Calculated properties

- RuCrB<sub>8</sub> (P2<sub>1</sub>2<sub>1</sub>2): DFT (r2SCAN) theoretical density 5.10 g/cc, E<sub>hull</sub> (compound itself excluded from the hull) 70 meV per atom, cohesive energy (E<sub>coh</sub>) 6.09 eV per atom, DOS(E<sub>F</sub>) 0.13 per eV per atom
- Y2GeO5 (C2/c): hybrid DFT (HSE06) ΔH<sub>f</sub> -3.0 eV per atom